r²SCAN gives LaRuGa4 (space group Cmcm, No. 63) a σ_abs/V for a small spherical nanoparticle in water at λ = 400–700 nm of 15 μm²/μm³ and a σ_abs/V for a small spherical nanoparticle in water at λ = 700–1350 nm of 4.5 μm²/μm³.
r2SCAN shifted to the HSE06 gap gives CeCoH6 (space group R-3m, No. 166) a calculated energy difference ΔE (absorption onset minus band gap) of 0.40 eV, an energy at which direct absorption first reaches 10 per micrometre of 3.19 eV, an optical absorption coefficient for vertical transitions at a wavelength of 589 nm of 0.00 per μm and an ideal PCE at 0.5 μm absorber thickness (direct transitions only) of 6.4 %.
r²SCAN gives Sr3Pd3Zn (space group C2/m, No. 12) a Drude plasma frequency of 2.76 eV, an rms Fermi velocity ⟨v_F²⟩^(1/2) of 4.56 ×10⁵ m/s, a ρ0 × λ of 32.3 ×10⁻¹⁶ Ω m², a plasma frequency along the direction where it is lowest of 2.49 eV, an ωp,max of 2.99 eV and a ρ × λ (best axis) of 28.2 ×10⁻¹⁶ Ω m².
r2SCAN+rVV10 gives AsP2 (space group C2/m, No. 12) a N(EF) of 0.11 per eV per atom.
r2SCAN+U predicts that Ag2NiRhF8 (space group P2/m, No. 10) has a heat of formation of -1.7 eV per atom.
r2SCAN+rVV10 predicts that CoRhSe4 (space group P2/m, No. 10) has a R(450 nm) of 50 %, a R(550 nm) of 49 %, a R(633 nm) of 47 % and a R(650 nm) of 46 %.
r²SCAN gives SrCoIn4 (space group Cmcm, No. 63) a total magnetic moment per atom of 0.0 μB per atom.
r2SCAN+rVV10 predicts that Fr2NpCl6 (space group Fm-3m, No. 225) has a Nv at room temperature of 1.1e+21 cm⁻³, a ΔE to next VB (same spin) of 0.00 eV and an energy separation between the spin-up and spin-down valence-band maxima of 1.25 eV.
r²SCAN gives Pd8Cu2Ga (space group C2/m, No. 12) an ε1 at 633 nm of -11 and an imaginary part of the dielectric function at 633 nm of 20.
r²SCAN gives PtSnO4 (space group I41md) a shear modulus of 86.2 GPa, a Young's modulus (Y) of 230 GPa, a ν of 0.33, a crystal density of 9.10 g/cm³, a bulk modulus under hydrostatic loading of 225 GPa and a universal anisotropy of 4.7.
r²SCAN gives K2CoAgH6 (space group P-3m1, No. 164) a convex hull distance ΔE_hull of 13 meV atom⁻¹, a cohesive energy of 2.54 eV per atom and a crystal density of 3.01 g/cm³.
r²SCAN gives ScFeCo4 (space group F-43m, No. 216) a Sc 3d PDOS at EF (states/eV/Sc atom) of 0.45, a Fe 3d PDOS at EF (states/eV/Fe atom) of 0.84 and a Co 3d PDOS at EF (states/eV/Co atom) of 0.92.
r2SCAN+rVV10 predicts that V2O3(SeO3)2 (space group P21/c, No. 14) has a m* of holes at 7° from the normal to (001) of 2.4 m_0, a hole effective mass along b of 4.9 m_0 and a hole effective mass at 7° from the a axis of 10 m_0.
r2SCAN+U predicts that Eu2FeVO6 (space group P21/c, No. 14) has a Eu 5d orbital occupancy per atom of 1.0, a centre of gravity of the occupied Eu 5d states with respect to the Fermi energy of -4.70 eV, a Eu 4f orbital occupancy per atom of 6.5, a centre of gravity of the occupied Eu 4f states with respect to the Fermi energy of -0.75 eV, a Fe 3d orbital occupancy per atom of 5.7 and a centre of gravity of the occupied Fe 3d states with respect to the Fermi energy of -7.06 eV.
r2SCAN+U predicts that MgMnGa2O6 (space group R3, No. 146) has a ΔE to next VB (same spin) of 0.02 eV.
r²SCAN gives MnZnSn4 (space group I4/mcm, No. 140) a total magnetic moment per atom of 0.0 μB per atom.
r²SCAN gives WCo10B3 (space group Fm-3m) a W magnetic moment of -0.12 μ_B and a B magnetic moment of -0.08 μ_B.
r2SCAN+rVV10 gives C14H10N2O5Zn (space group P2/c) an electron effective mass along the b axis of 1.5 m_0 and an effective electron mass in the c direction of 3.5 m_0.
HSE predicts that ZrTeSe4 (space group C2/m, No. 12) has a calculated Eg (direct) of 0.96 eV, a calculated Eg^SOC of 0.81 eV and a calculated min. direct gap (incl. SOC) of 0.81 eV.
r2SCAN+rVV10 gives Sn5SbSe4 (space group I4/m, No. 87) an average interband ε₂ between 800 and 2500 nm of 28.
r²SCAN gives Y3Mg7Ru (space group P63/mmc, No. 194) an elastic constant C11 of 75.3 GPa, an elastic constant C12 of 30.4 GPa, an elastic constant C13 of 24.0 GPa, an elastic constant C33 of 88.8 GPa and an elastic constant C44 of 25.0 GPa.
r²SCAN predicts that Hf3ZrAs2P2 (space group P3m1, No. 156) has a mean Hf Bader volume of 13.6 Å^3, a mean Zr Bader volume of 13.9 Å^3, a mean As Bader volume of 25.5 Å^3 and a mean P Bader volume of 22.7 Å^3.
r²SCAN predicts that Zr2Pd3Pt4 (space group C2/m, No. 12) has a R(450 nm) of 52 %, a R(550 nm) of 54 %, a R(633 nm) of 57 % and a R(650 nm) of 57 %.
r²SCAN predicts that V5Ru6Ir (space group Immm, No. 71) has an imaginary part of the interband dielectric function at 3 eV of 37 and an imaginary part of the interband dielectric function at 5 eV of 10.
r²SCAN gives RhPd9Pt2 (space group P4/mmm, No. 123) a bulk modulus B0 of 199 GPa.
r2SCAN + spin-orbit coupling gives MgCr2F12 (space group P-1, No. 2) a local orbital moment on Cr with [0.91 1 −0.29] as the spin quantisation axis of -0.009 μ_B and a local orbital moment on Cr with [0.96 1 0.97] as the spin quantisation axis of -0.033 μ_B.
r²SCAN gives Zr3PdC (space group Cmcm, No. 63) a first-neighbor distance r(Zr–C) of 2.30 Å and a first-neighbor distance r(Zr–Pd) of 2.80 Å.
r²SCAN predicts that Ag5BiO4 (space group P21/c, No. 14) has a VB1–VB2 splitting of 0.00 eV.
r²SCAN predicts that Nb2VSb (space group Ama2, No. 40) has a density of states at the Fermi level with spin-orbit coupling of 0.39 per eV per atom.
r2SCAN+rVV10 gives La2PdSb2 (space group P63mc, No. 186) a mean Bader charge on lanthanum atoms of 1.60 e, a mean Bader charge on palladium atoms of -0.82 e and a mean Bader charge on antimony atoms of -1.20 e.
r2SCAN+rVV10 predicts that CaPbI4 (space group C2/m, No. 12) has a first-neighbor distance r(Ca–I) of 3.13 Å and a first-neighbor distance r(Pb–I) of 3.23 Å.
r²SCAN predicts that Cr2Ni3Rh3 (space group Pmmm, No. 47) has an imaginary part of the interband dielectric function at 0.5 eV of 99, an imaginary part of the interband dielectric function at 0.75 eV of 51, an imaginary part of the interband dielectric function at 1 eV of 39, an imaginary part of the interband dielectric function at 1.25 eV of 38, an imaginary part of the interband dielectric function at 1.5 eV of 39 and an imaginary part of the interband dielectric function at 2 eV of 45.